First-principles data

reaction Ru(Me-amd)* + H* → Ru* + HMe-amd* on Al/Ru-terminated RuAl(110), HMe-amd: N,N'-dimethylacetamidine, Me-amd: N,N'-dimethylacetamidinate by RPBE//rev-vdW-DF2 (remark: the saddle is only one stage's, and another may be higher; DFT didn't follow the whole path) => activation barrier from the separately adsorbed reactants 2.42 eV
adsorbed MoCl₄ reacting with adsorbed Si to give adsorbed MoCl₃ plus adsorbed SiCl on the Si-terminated (112) surface of tetragonal MoSi₂ precovered with 16.9 Si per nm², 1.24 nm² cell by rev-vdW-DF2 (remark: this method missed its lab check on clean surfaces' barriers; the surface itself rearranges; the layer rearranges into a lower form than its reference; the layer has a lower arrangement that the search missed) => activation barrier from the separately adsorbed reactants 0.61 eV